{"compound": "RhAgTe4", "space_group": "P2/m, monoclinic", "system": "(100) surface, thickness t = 20.5 Å", "method": "r2SCAN+SOC", "density of states within about 0.2 eV of the Fermi level [states/eV per atom]": 0.306}
{"compound": "VSn2O6", "space_group": "C2/m, monoclinic", "method": "MACE-MPA-0 (machine-learned potential)", "shear modulus (Hill average) [GPa]": 55.45, "Young's modulus (Hill average) [GPa]": 145.7, "highest zone-centre vibration of the computed cell [cm⁻¹]": 689.7, "energy of mixing from SnO2 and VO2 in the C2/m structure [meV/atom]": 15.50, "Poisson's ratio (Hill average)": 0.314, "longitudinal speed of sound in a polycrystal [km/s]": 5.964}